Task: estimate the r²SCAN result for the palladium platinum silicide PdPtSi2 (Pmc2_1).
Answer: E_form -0.60 eV atom⁻¹

Q: What does r2SCAN+rVV10 give for NaGeSi2BO8 (P-1)?
A: The elastic shear modulus is 46 GPa and the Young modulus is 113 GPa.

Task: estimate the r²SCAN result for the aluminum tungsten oxide Al2WO6 (P321).
Answer: high-frequency dielectric constant ε∞ (r2SCAN) 4.50

Q: What does DD-RSH-CAM give for MgAl2Si10O24 (P1)?
A: The theoretical bandgap difference (lowest direct − fundamental, DD-RSH-CAM) is 0.00 eV.

Task: estimate the r2SCAN+rVV10 result for Sr2CuAsTe (P6_3/mmc).
Answer: density 5.36 g/cc, energy above the lowest-energy combination of other phases 48 meV per atom and E_coh 4.05 eV atom⁻¹

Task: estimate the GGA-PBEsol result for the indium hafnium zirconium nitride In6Hf3Zr6N13 (P2/m).
Answer: K0 129 GPa

Task: estimate the r²SCAN result for MgSi2B12 (C2/m).
Answer: E_form -0.13 eV atom⁻¹

Task: estimate the r²SCAN result for a (301)-oriented surface of lanthanum copper tin selenide La3Cu3Sn2Se2 (I2_13) (remark: may be polar).
Answer: surface energy γ 0.89 J/m2

Q: What does r2SCAN+D4 give for 1T-germanium ditelluride?
A: The elastic shear modulus is 9 GPa and the Young modulus is 24 GPa.

Task: estimate the r2SCAN+rVV10 result for La3Zn3As3N2 (Pmmn).
Answer: density 6.41 g/cc, energy above the lowest-energy combination of other phases -35 meV per atom and E_coh 4.41 eV atom⁻¹

Task: estimate the r2SCAN+rVV10 result for the lanthanum indium telluride La4InTe3 (Pm-3m).
Answer: K0 56 GPa

Task: estimate the r²SCAN result for the Nb-Ir-Sn compound NbIr5Sn2 (Cmmm) (ISPIN = 1).
Answer: density 14.19 g/cc, E_coh 6.31 eV atom⁻¹ and density of states at the Fermi level 0.623 per eV per atom

Task: estimate the r²SCAN result for scandium carbodiimide (R-3c).
Answer: density 2.35 g/cc, energy above the lowest-energy combination of other phases -67 meV per atom and E_coh 6.28 eV atom⁻¹

Task: estimate the r²SCAN result for NaLa12Sn2VO24 (R3).
Answer: cell volume per atom 17.1 Å³ per atom

Q: What does r2SCAN-L give for the Ti-Rh-Al compound TiRh3Al2 (Cmme)?
A: The cell volume per atom is 13.9 Å³ per atom.

Task: estimate the PET-MAD corrected by r2SCAN+U, by classical dynamics result for RbPbLaF6 (Imm2) (element: F, temperature: 800, vacancies: 0).
Answer: log Dtr (or upper bound) for F in the ideal lattice from DFT-corrected MLIP MD at T = 800 K -5.08 cm²/s, base-10 logarithm of the partial ionic conductivity of fluorine at 800 K with no defects introduced (value or upper bound) -0.01 log₁₀ of S/cm and activation energy for F diffusion in the perfect crystal from MD with a DFT-corrected potential 0.27 eV

Task: estimate the r2SCAN+rVV10 result for Nd11As12Se11 (Pm).
Answer: density 6.83 g/cc, energy above the lowest-energy combination of other phases 27 meV per atom and density of states at the Fermi level 0.07 per eV per atom

Task: estimate the r²SCAN result for Al2Si34C35O (Pmm2).
Answer: cell volume per atom 10.4 Å³ per atom

Task: estimate the r²SCAN result for a (311)-oriented surface of Zr-W-Re compound Zr2W3Re (P4_332).
Answer: surface energy γ 3.15 J/m2

Task: estimate the B3LYP result for TlCu16Al15Te16S16 (P1).
Answer: theoretical band gap 1.93 eV

Task: estimate the r²SCAN result for the (21-31) surface of TlLa7GaAl7O24 (R3).
Answer: surface energy γ 1.49 J/m2

Task: estimate the r²SCAN result for the vanadium rhenium boride V2ReB2 (Pmmn).
Answer: net magnetic moment μ 0.00 μB/atom

Task: estimate the r2SCAN+rVV10 result for Ac2TeSe (P4/mmm).
Answer: net magnetic moment μ 0.34 μB/atom

Q: What does r²SCAN give for Mg8Ni7RuRh8In8 (I-4m2)?
A: The cell volume per atom is 15.1 Å³ per atom.

Q: What does r²SCAN give for Zn5Ga16Sn3SbAs23 (P1)?
A: The E_form is -0.32 eV atom⁻¹.

Task: estimate the r²SCAN result for a (331)-oriented surface of Cs2SiI6 (Fm-3m).
Answer: surface energy γ 0.10 J/m2

Q: What does r²SCAN give for the (110) surface of Cr3O5 (Cmcm)?
A: The adsorption energy of intact H2O (r²SCAN) is -1.09 eV.

Task: estimate the r²SCAN result for the sodium lithium tantalum oxide NaLi2TaO4 (C2/c).
Answer: elastic shear modulus 50 GPa and Young modulus 123 GPa

Task: estimate the HSE06 result for CsTlP2S6 (Pmmn).
Answer: theoretical minimum direct band gap 2.86 eV and theoretical band-gap energy (incl. SOC) 2.85 eV

Q: What does RPBE give for a (0001)-oriented surface of Ni-Pt-Cu compound NiPt4Cu (P3m1) (slab: large)?
A: The DFT (RPBE) adsorption energy for O* is 1.73 eV, the RPBE Ead(OH) is 1.07 eV and the RPBE ΔΔE_ads (O − OH) is 0.66 eV.

Q: What does r²SCAN give for a (010)-oriented surface of magnesium zinc sulfide MgZnS2 (Pna2_1)?
A: The surface energy γ is 0.56 J/m2.

Q: What does r²SCAN give for CsSc4FeIrTe2 (P4/mmm)?
A: The net magnetic moment μ is 0.10 μB/atom.